Calculated properties

According to DFT-PBEsol, a neutral indium monovacancy (next to 10 Ag and 2 Sb) in Ag<sub>10</sub>In<sub>3</sub>SnSb<sub>2</sub> in Pm, monoclinic (32-atom cell) has a density of states N(E) averaged over approximately E<sub>F</sub> ± 0.4 eV of 0.322 states/eV per atom.
At the DFT-HSE06 level, a hafnium-for-scandium substitution in Sc<sub>2</sub>ZrN<sub>2</sub> in R-3m, rhombohedral (1 in 14) shows a density of states N(E) averaged over approximately E<sub>F</sub> ± 0.4 eV of 0.406 states/eV per atom.